## YZnP (P-6m2)
LDA results
mean atomic volume: 17.2 Å3/atom

## ordered Hf0.5Ti0.5N (Pmmn)
HSE06 results
N(E) within ~0.2 eV of EF: 0.269 states/eV per atom

## In2SnPb (I-4m2), +2% [010] uniaxial strain, lateral dimensions fixed
PBEsol results
remark: without LO-TO splitting
highest-frequency Γ mode without LO–TO splitting: 100 1/cm

## VRu2Zn (P4/mmm), -1.5% [110] uniaxial strain, lateral dimensions fixed
PET-MAD-S 1.6 (machine-learned potential) results
lowest Γ-point phonon frequency excluding acoustic modes (imaginary reported as negative): 124.7 1/cm

## Ti2ZnSi (P4/mmm)
HSE06 results
remark: without LO-TO splitting
highest-frequency Γ mode without LO–TO splitting: 377 1/cm

## RbKZn2P2 (P-3m1)
HSE06 results
a-axis length: 4.102 angstrom
unit-cell edge length c: 10.56 angstrom
D_calc: 3.424 g/cm³
mean NN distance: 2.760 angstrom

## Mo2SSe2Te (R3m), (0001) biaxial strain, ε = -2.4%
r2SCAN+D3(BJ) results
a-axis length: 3.245 angstrom
unit-cell edge length c: 39.69 angstrom
D_calc: 7.013 g/cm³
mean NN distance: 2.506 angstrom
d_min(S–first shell): 2.409 angstrom
maximum first-shell bond length around sulfur: 2.409 angstrom

## Ti4Ru (I4/m)
optPBE-vdW results
N(E) within ~0.2 eV of EF: 1.375 states/eV per atom

## Ca2MgY (P4mm)
WC results
ΔEf: 0.01 eV atom⁻¹

## HfGeO4 (P-42_1m)
r2SCAN+rVV10 results
ΔEf: -2.77 eV atom⁻¹

## Rh2Ni2Mg3In (Fmmm), (100) biaxial strain, ε = +3%
PBEsol results
N(E) within ~0.2 eV of EF: 0.305 states/eV per atom
energy relative to the unstrained structure: 13.97 meV/atom
average in-plane stress (tensile positive): 5.082 GPa

## K2TaNbO6 (R3m)
PBEsol results
a-axis length: 5.646 angstrom
unit-cell edge length c: 13.84 angstrom
D_calc: 5.841 g/cm³
mean NN distance: 2.108 angstrom